Computed values

r2SCAN predicts that ScHfPt$_{4}$Ge$_{2}$ (Amm2) has a states at the Fermi level of 0.28 per eV per atom.